Calculated properties

When Y3IrPdAgIn3 (P-6) is calculated with r2SCAN, the Ag–In nearest-neighbor distance is 2.82 angstrom, the Pd–In nearest-neighbor distance is 2.84 angstrom, the Ir–In nearest-neighbor distance is 2.90 angstrom and the Y–Ir nearest-neighbor distance is 2.93 angstrom. We ran r2SCAN on AuBaMgZn2 (Imm2, no. 44) and found that its Zn–Zn nearest-neighbor distance is 2.66 angstrom, its Mg–Au nearest-neighbor distance is 2.71 angstrom and its Ba–Au nearest-neighbor distance is 3.41 angstrom. When AcNa5O4 (C2/m, no. 12) is calculated with r2SCAN, the electron density-of-states effective mass is 0.38 m_0, the 300 K effective density of conduction-band states NC is 5.8e+18 cm^-3, the energy separation to the next conduction band is 2.13 eV, the hole effective mass is 1.8 m_0, the density of states effective mass of holes is 11 m_0 and the effective density of states at the valence band edge at room temperature is 9.2e+20 cm^-3. We ran r2SCAN on BaCu3GaS4 (P3_221, no. 154) and found that its me* is 0.20 m_0. When CaMgP (I4/mmm, no. 139) is calculated with HSE06, the calculated band gap Eg is 0.1 eV. We ran r2SCAN shifted to the HSE06 gap on K3HoV2O8 (P-3m1) and found that its refractive index extrapolated to infinite wavelength is 1.82, its ε_inf is 3.33, its real refractive index (589 nm) is 1.86, its optical birefringence (λ → ∞) is 0.072, its optical birefringence at 589 nm is 0.076 and its Abbe value is 29. When Ba2O15P5Rb (Pc, no. 7) is calculated with r2SCAN, the electron effective mass at 12° from c* is 0.50 m_0, the electron effective mass along b is 0.55 m_0 and the electron effective mass at 12° from the a axis is 0.56 m_0. We ran r2SCAN on B2Ir2Rh (P2_1/m, no. 11) and found that its plasma energy ħω_p is 4.59 eV, its rms electron group velocity at EF is 4.19 ×10⁵ m/s, its interconnect figure of merit ρλ is 10.7 ×10⁻¹⁶ Ω m², its plasma frequency along the direction where it is lowest is 4.20 eV, its plasma frequency along the direction where it is highest is 5.11 eV and its resistivity scaling figure of merit ρλ for the best axis is 9.41 ×10⁻¹⁶ Ω m². We ran r2SCAN+rVV10 on SeTe3 (P4/mmm, no. 123) and found that its imaginary part of the dielectric constant due to interband transitions at 0.5 eV is 110, its imaginary part of the dielectric constant due to interband transitions at 0.75 eV is 26, its imaginary part of the dielectric constant due to interband transitions at 1 eV is 14, its imaginary part of the dielectric constant due to interband transitions at 1.25 eV is 6.8, its imaginary part of the dielectric constant due to interband transitions at 1.5 eV is 4.2 and its imaginary part of the dielectric constant due to interband transitions at 2 eV is 1.6. We ran r2SCAN with spin–orbit coupling on Ac2CoO6Zn (Fm-3m, no. 225) and found that its m_orb(Co) for M ∥ c is -0.003 μB and its Co orbital magnetic moment (spin quantization axis along [1 −1 0]) is 0.028 μB. We ran r2SCAN on HfZr2As3 (Immm) (remark: metallic, and in good metals electrons carry most of the heat) and found that its B/G is 1.88, its longitudinal sound velocity vL is 5.21 km/s, its transverse elastic wave velocity vt is 2.90 km/s, its mean sound speed is 3.23 km/s, its Debye temperature TD is 354 K and its κ_min is 0.83 W m-1 K-1. We ran r2SCAN+rVV10 on AuBaSe3 (P2_1/m, no. 11) (remark: elastically unstable) and found that its density is 6.22 g/cm^3. We ran r2SCAN on Cu2HfS2Se (C2/m, no. 12) and found that its enthalpy of formation is -1.0 eV/atom. We ran r2SCAN+U on Cr2F8FePb (P-1, no. 2) and found that its absolute local spin moment on Fe including SOC is 3.48 μB, its absolute local spin moment on Cr including SOC is 3.05 μB and its total ms (with SOC) is 4.00 μB per formula unit. When Rh4Si3Sn (Pm, no. 6) is calculated with r2SCAN, the Bader partial charge averaged over Rh sites is -0.75 e, the Bader partial charge averaged over Sn sites is 0.69 e and the Bader partial charge averaged over Si sites is 0.78 e. We ran r2SCAN+rVV10 on K2MnPo2 (Ibam) and found that its energy above the convex hull is 0.0 meV/atom, its E_coh is 2.91 eV/atom, its density is 4.83 g/cm^3 and its ΔEf with SOC is -0.787 eV/atom. When B2CCeNi2 (I4/mmm, no. 139) is calculated with r2SCAN, the elastic constant C11 is 266 GPa, the elastic constant C12 is 111 GPa, the elastic constant C13 is 160 GPa, the elastic constant C33 is 239 GPa, the elastic constant C44 is 68.0 GPa and the elastic constant C66 is 117 GPa. When UGeS (P4/nmm) is calculated with r2SCAN, the DOS at EF is 0.91 per eV per atom. When Cu4HfSe4 (I-42m, no. 121) is calculated with r2SCAN shifted to the HSE06 gap, the calculated offset of the absorption onset above the band gap is 0.03 eV, the direct optical absorption onset E_onset at 10 μm⁻¹ is 3.24 eV, the direct contribution to the absorption coefficient at 589 nm is 0.00 per μm and the ideal solar cell efficiency for a 0.5 μm thick absorber with direct absorption only is 12.8 %. We ran r2SCAN on InSSc3 (Pm-3m, no. 221) and found that its n(S 3p) per atom summed over filled states is 4.5 and its centre of gravity of the occupied S 3p states with respect to the Fermi energy is -6.07 eV. When Ni3ZrS3 (R-3) is calculated with r2SCAN, the Ni–S nearest-neighbor distance is 2.20 angstrom and the Zr–S nearest-neighbor distance is 2.61 angstrom. When NbRh3Ta2 (Pmma, no. 51) is calculated with r2SCAN, the enthalpy of formation is -0.5 eV/atom. When C18H32Cl2N12O4Zn (P-1, no. 2) is calculated with r2SCAN+rVV10, the enthalpy of formation is -0.3 eV/atom. When Ni4Sb4Sr3 (I-43m, no. 217) is calculated with r2SCAN, the imaginary part of the dielectric constant due to interband transitions at 0.5 eV is 61, the imaginary part of the dielectric constant due to interband transitions at 0.75 eV is 30, the imaginary part of the dielectric constant due to interband transitions at 1 eV is 25, the imaginary part of the dielectric constant due to interband transitions at 1.25 eV is 16, the imaginary part of the dielectric constant due to interband transitions at 1.5 eV is 12 and the imaginary part of the dielectric constant due to interband transitions at 2 eV is 11. We ran r2SCAN+rVV10 on Nb2PRbSe10 (Pc, no. 7) and found that its enthalpy of formation is -0.7 eV/atom. We ran r2SCAN on AlFeNiTa (F-43m, no. 216) and found that its bulk modulus is 203 GPa. We ran r2SCAN on Rh4Sc3 (R-3, no. 148) and found that its lightness in the CIE L*a*b* color space is 76, its color coordinate a* is 5, its CIELAB b* is 5 and its C* is 7. We ran r2SCAN+U shifted to the HSE06 gap on BaCrF4 (I4/mcm, no. 140) and found that its n⊥c (λ = 589 nm) is 1.53 and its c-axis refractive index at 589 nm is 1.52. When BiS2Sc4 (Cmcm, no. 63) is calculated with r2SCAN, the EFG tensor eigenvalue Vzz for Bi is -26.5 ×10²¹ V/m², the (Vxx − Vyy)/Vzz at the Bi site is 0.54, the size of the Bi NMR quadrupolar coupling CQ is 271 MHz, the highest Bi NQR frequency is 44.1 MHz, the EFG tensor eigenvalue Vzz for S is 1.65 ×10²¹ V/m² and the (Vxx − Vyy)/Vzz at the S site is 0.90. We ran r2SCAN on Al5Co6Zr (Cmmm, no. 65) and found that its plasma energy ħω_p is 3.71 eV, its rms electron group velocity at EF is 5.08 ×10⁵ m/s, its interconnect figure of merit ρλ is 18.6 ×10⁻¹⁶ Ω m², its plasma frequency along the direction where it is lowest is 2.18 eV, its plasma frequency along the direction where it is highest is 4.43 eV and its resistivity scaling figure of merit ρλ for the best axis is 13.0 ×10⁻¹⁶ Ω m². When MnFe2Pd9 (P4/mmm) is calculated with r2SCAN, the enthalpy of formation is -0.2 eV/atom. When Br8CrIn3Na3 (C2/m, no. 12) is calculated with r2SCAN+U+rVV10, the energy above the convex hull is 58 meV/atom and the density is 3.93 g/cm^3.